Calculated properties

Compound & Symmetry & Case & Theory & Remark & Result \\
\hline
zirconium carbosulfide & R-3m, No. 166 & - & r2SCAN & - & net spin moment 0.00 μB per atom \\
PbCu2O4 & I41/a, No. 88 & - & r2SCAN+U+rVV10 & - & net spin moment 0.00 μB per atom \\
(121) PdAu4 surface & I4/m, No. 87 & slab: large & RPBE & - & E_ad of H using RPBE 0.02 eV; E_ad of O using RPBE 2.44 eV; RPBE adsorption energy of H relative to that of O -2.42 eV \\
K7Cu5Au24 & Immm, No. 71 & - & r2SCAN & - & formation energy per atom -0.23 eV/atom \\
Ni7CoNSe15 & Cm, No. 8 & - & r2SCAN & - & theoretical density 6.49 g cm⁻³; formation energy ΔE_cp relative to the most competing phases 124 meV/atom; cohesive energy E_c 3.53 eV/atom; DOS at E_F 0.14 per eV per atom \\
KHfON & P4/nmm, No. 129 & - & HSE06 & - & calculated band gap 3.07 eV \\
(100) ScZr7C8 surface & Fm-3m, No. 225 & - & the study of adsorption in HSE06 (starting from r2SCAN's structures) & on one of two sides that nearly tie & energy of hydrogen adsorption with the Heyd–Scuseria–Ernzerhof (HSE06) functional -1.35 eV \\
Co35BO36 & Pm, No. 6 & - & r2SCAN+U & the magnetic order is undecided & net spin moment 0.00 μB per atom \\
(001) V2W8Mo2O35 surface & C2, No. 5 & - & band alignment in G0W0 (on r2SCAN's bands) & - & G0W0 ionization potential 9.95 eV; electron affinity χ of the lowest-energy surface from G_0W_0 6.71 eV \\
FeAl3O6 & R3 & - & HSE06 & the magnetic order is undecided & net spin moment 0.00 μB per atom \\
(0001) Rh5Pt2 surface & R-3m, No. 166 & - & r2SCAN & - & workfunction 5.56 eV \\
(210) TiCoSi surface & Pnma, No. 62 & - & r2SCAN & - & workfunction 4.62 eV \\